Simulation summary

[r2SCAN meta-GGA] MgMnSn4 (space group #69), neutral interstitial manganese, 24-atom host supercell, chemical potentials taken from the elemental phases: ΔEf = 0.57 eV
[r2SCAN meta-GGA] CuMn2Se4 (space group #227), neutral selenium-on-copper antisite defect, 28-atom host supercell, chemical potentials taken from the elemental phases: ΔEf = 1.94 eV
[HSE06 hybrid DFT] Fe3GaSi2 (space group P6/mmm), neutral Ga-on-Si antisite, 36-atom cell, from the pure elements (remark: doubtful: it includes the strain energy of another functional's geometry): ΔEf = 0.24 eV
[r2SCAN meta-GGA] CaIn2PbBr6 (space group R3), neutral In vacancy (site 2 of 2), 30-atom cell, from the pure elements: ΔEf = 1.26 eV
[HSE06 hybrid DFT] MgScAu4Al2 (space group #166), neutral gold-on-scandium antisite defect, 32-atom host supercell, chemical potentials taken from the elemental phases (remark: doubtful: it includes the strain energy of another functional's geometry): ΔEf = 2.18 eV
[r²SCAN+D3(BJ)] Ag5F3Br2 (space group C2/m), neutral Ag vacancy (4-fold site), 30-atom cell, from the pure elements (remark: doubtful: it includes the strain energy of another functional's geometry): ΔEf = 0.97 eV
[vdW-DF2] ordered Sn0.6Ge0.2Si0.2 (space group #8), neutral germanium-on-tin antisite defect (site 5 of 6), 30-atom host supercell, chemical potentials taken from the elemental phases: ΔEf = 0.03 eV
[GGA-PBEsol] ordered AlAs0.75Sb0.25 (space group #156), neutral interstitial aluminum, 64-atom host supercell, chemical potentials taken from the elemental phases: ΔEf = 2.22 eV
[LAK] Ge2O3, neutral germanium vacancy (3-fold site) in a sheet, germanium-rich, 30 atoms/cell (remark: doubtful: it includes the strain energy of another functional's geometry): ΔEf = 4.19 eV
[HSE06 hybrid DFT] IrCuAl2 (space group #67), neutral copper-on-aluminum antisite defect (14-fold site), 32-atom host supercell, chemical potentials taken from the elemental phases (remark: doubtful: it includes the strain energy of another functional's geometry): ΔEf = 1.57 eV
[r2SCAN meta-GGA] Rb2VBr6 (space group Fm-3m), neutral Xe interstitial, 36-atom cell, from the pure elements (remark: doubtful: it includes the strain energy of another functional's geometry): ΔEf = 1.74 eV
[HSE06 hybrid DFT] ZrTi5C6 (space group #123), neutral titanium vacancy (site 2 of 3), 48-atom host supercell, chemical potentials taken from the elemental phases (remark: doubtful: it includes the strain energy of another functional's geometry): ΔEf = 10.11 eV